Simulation summary

When Ge_Ga (site 2 of 4) in rhombohedral ordered GaP₀.₁₂₅As₀.₈₇₅ (#146) (1 of 16 replaced) is calculated with r²SCAN+D3(BJ)-ATM, the substitution energy is 1.12 eV.

We ran MACE-MPA-0+D3(BJ) (machine-learned potential) on Sn_Ga in monoclinic MgGaAlO₄ (#12) (1 of 6 replaced) and found that its substitution energy is 2.26 eV.

When N substituting for O in SrB2MnO6 (R-3) (1 in 24) is calculated with DFT-r2SCAN, the substitution energy is 4.56 eV.

We ran optB88-vdW on Lu substituting for Sb in Sb2Se2Te (R-3m) (1 in 14) and found that its substitution energy is -3.57 eV.

We ran MACE-MPA-0 (machine-learned potential) on Cd substituting for Mg (site 1 of 2) in Mg3HfAu4 (P4/mmm) (1 in 12) and found that its substitution energy is 0.82 eV.

We ran MACE-MPA-0 (machine-learned potential) on In_Al in tetragonal RuCu₃Al₄ (#123) (1 of 16 replaced) and found that its substitution energy is 1.26 eV.

When Ni_Ir (next to 3 Al and 6 Th) in trigonal ThIrAl (#157) (1 of 9 replaced) is calculated with DFT-HSE06, the substitution energy is 1.29 eV.

We ran r²SCAN+rVV10 on Sb substituting for Se (site 4 of 4) in YSeF (P21/m) (1 in 16) and found that its substitution energy is 3.79 eV.

We ran PET-OMat-S (machine-learned potential) on Li substituting for Ga (site 2 of 3) in Ba2PtPd3Ga4 (C222) (1 in 12) and found that its substitution energy is 0.16 eV.

When Na_Zn in chalcopyrite-type ZnSiP₂ (1 of 8 replaced) is calculated with DFT-PBEsol, the substitution energy is 1.97 eV.

We ran DFT (LDA) on Mo_Bi (site 1 of 2) in rhombohedral La₈SnBi₄Te₃ (#166) (1 of 8 replaced) (remark: doubtful: it includes the strain energy of another functional's geometry) and found that its substitution energy is 6.26 eV.

When Ca_In in rock-salt InTe (1 of 16 replaced) is calculated with MS-B86bl (remark: doubtful: it includes the strain energy of another functional's geometry), the substitution energy is -2.29 eV.

We ran PET-OMat-S (machine-learned potential) on Pb_In in hexagonal LaZnIn (#186) (1 of 8 replaced) and found that its substitution energy is -0.04 eV.

We ran r²SCAN+rVV10 on Nb substituting for Pt (site 1 of 2) in TiSnPt2S8 (P2/m) (1 in 4) and found that its substitution energy is -1.42 eV.

When Hf_Sc in tetragonal ScZrRh₂ (#123) (1 of 8 replaced) is calculated with vdW-DF2, the substitution energy is 0.44 eV.

When Pt substituting for Ni (site 3 of 3) in MoNi5 (Cmmm) (1 in 30) is calculated with r²SCAN+rVV10 (remark: doubtful: it includes the strain energy of another functional's geometry), the substitution energy is -0.45 eV.

When Cu_Pt in tetragonal PtPd₆Ag (#123) (1 of 4 replaced) is calculated with SOGGA11 (remark: doubtful: it includes the strain energy of another functional's geometry), the substitution energy is -0.31 eV.

We ran MACE-MPA-0 (machine-learned potential) on Ga_Si in tetragonal AgCuZnSiTe₄ (#82) (1 of 4 replaced) and found that its substitution energy is -0.76 eV.

When Cl_O in tetragonal La₂BiO₂ (#139) (1 of 10 replaced) is calculated with DFT-HSE06, the substitution energy is 3.13 eV.

When Si substituting for Al in Heusler TiCo2Al (Fm-3m) (1 in 8) is calculated with DFT-r2SCAN, the substitution energy is -0.45 eV.

We ran PBEsol+D3(BJ) on O_N (next to 2 Al and 2 Ga) in orthorhombic InGaAl₂N₄ (#38) (1 of 32 replaced) (remark: doubtful: it includes the strain energy of another functional's geometry) and found that its substitution energy is -1.05 eV.

We ran MACE-MPA-0 (machine-learned potential) on Li substituting for Ni in Fe2Co3Pt2Ni (C2) (1 in 4) and found that its substitution energy is 0.03 eV.

We ran SevenNet-0 (machine-learned potential) on Se_Cl (site 2 of 2) in triclinic Ti₂HgCl₄ (#2) (1 of 16 replaced) (remark: doubtful: it includes the strain energy of another functional's geometry) and found that its substitution energy is 0.60 eV.

When Ir_Ca in ilmenite-type CaSnO₃ (1 of 8 replaced) is calculated with MS-PBEl (remark: doubtful: it includes the strain energy of another functional's geometry), the substitution energy is 9.23 eV.